First-principles data

Task: estimate the binary-encounter-Bethe (BEB) theory on G0W0 levels//ωB97X-D3(BJ) result for gaseous MoCl3(OEt) (name: trichloro(ethoxo)molybdenum) (remark: not checked against measurements).
Answer: total ionisation cross section σ_ion for 70 eV electrons 22.5 Å², total ionisation cross section σ_ion for 100 eV electrons 21.9 Å², total ionisation cross section σ_ion for 200 eV electrons 17.3 Å², total ionisation cross section σ_ion for 500 eV electrons 10.1 Å² and total ionisation cross section σ_ion for 1000 eV electrons 6.13 Å²

Task: estimate the r²SCAN + one-dimensional multiphonon theory with HSE06 coupling result for the gallium–vacancy complex (Ga_Hf–Va_O) in HZO (Pc) (2Hf+1Zr-coordinated O site (mean 2.11 Å), net spin polarization 1 μB in the 0 charge state and 0 μB in the -1 charge state) (remark: one charge is never the lowest (negative U); one vibration describes it poorly; such values missed their lab check badly, and real capture can be far faster).
Answer: direct multiphonon electron capture cross-section at room temperature, charge state 0 4.3e-16 cm²